1. V4MoC4 (space group I4/m): r2SCAN meta-GGA mean atomic volume 10 Å^3/atom
2. D022 vanadium trialuminide (space group I4/mmm), [100] axis strained uniaxially by -1.6%: DFT (PBEsol) mean atomic volume 14 Å^3/atom
3. Sc₂Se (space group I4/mmm): optB86b-vdW average DOS within approximately ±0.2 eV of the Fermi level 0.823 states/eV per atom
4. Mg₅Te₆Zn (space group P31m): DFT (PBEsol) electron effective mass m* 0.16 m_0
5. TeS2 (space group Fdd2): DFT (PBEsol) static dielectric constant 30
6. Nb₂Ta (space group Cmmm): DFT (PBEsol) bulk modulus B0 191 GPa
7. aluminium vanadate (space group F4̄3m): DFT-LDA (remark: without LO-TO splitting) highest-frequency Γ mode without LO–TO splitting 1057 cm-1
8. B₂InSeZr₄ (space group P6̄m2): vdW-DF3-opt1 mean atomic volume 18 Å^3/atom
9. FeRh₄ (space group I4/m): MACE-MPA-0 (machine-learned potential) (remark: not the ground state; without LO-TO splitting) highest-frequency Γ mode without LO–TO splitting 199 cm-1
10. Mg₂Pd₃Sb (space group P3̄m1): vdW-DF mean atomic volume 18 Å^3/atom
11. LiS₂Y (space group R3m): PET-OMat-S (machine-learned potential) softest optical mode frequency at q = 0 (negative if unstable) 105.1 cm-1
12. F₂FeO₂Sr₂ (space group I4/mmm): PBEsol+SOC net spin moment 0.5 μ_B/atom
13. CsRb₃Se₂ (space group P4̄m2): DFT-LDA calculated energy band gap 1.4 eV
14. Al₂As₂GaInSb₂ (space group Cm), [010] axis strained uniaxially by +1.2%: HSE06 hybrid DFT cell length a 14.04 Å, b lattice parameter 4.298 Å, lattice constant c 7.378 Å, calculated density 4.791 g/cm3, mean NN distance 2.549 Å, minimum first-shell distance around Sb 2.630 Å
15. 27R-silicon carbide, [0001] axis strained uniaxially by -2%: r2SCAN+D3(BJ) calculated minimum direct energy gap 3.597 eV; vs lab value: unstrained SiC (3C, F-43m): smallest direct gap = 6.0 eV (298 K)
16. Co₂FeZn (space group P4/mmm): r2SCAN meta-GGA softest optical mode frequency at q = 0 (negative if unstable) 117.2 cm-1
17. CNTi₂ (space group Pmma): DFT (PBEsol) dimensionless electron–phonon coupling λel-ph 0.698, electron mean free path at 300 K 3.978 nm
18. CuGe₂La₂Pd (space group P6̄m2), at the lattice parameters of La₂NiCuGe₂: SOGGA average DOS within approximately ±0.2 eV of the Fermi level 0.470 states/eV per atom
19. GaAl2PSb2 (space group P3m1), +3.6% biaxial strain in the (0001) plane: DFT (PBEsol) mean atomic volume 28 Å^3/atom
20. Ti3Ir2ZnGa2Al (space group Amm2): DFT-LDA calculated energy band gap 0.0 eV
21. Bi₂InO₈Tl (space group C2/m): DFT (PBEsol) (remark: doubtful: the cell and its end members may not have kept one structure) excess enthalpy over a mechanical mixture of Cmcm InBiO₄ and Cmcm TlBiO₄ 94.50 meV/atom
22. Ga2AlAs3 (space group Cmc21): PET-OMat-S (machine-learned potential) θD from elastic constants 335.9 K
23. CN₃RuTi₃ (space group R3m): optPBE-vdW average DOS within approximately ±0.2 eV of the Fermi level 0.514 states/eV per atom
24. AuBiSn (space group F4̄3m): PBEsol+SOC bulk modulus B0 72 GPa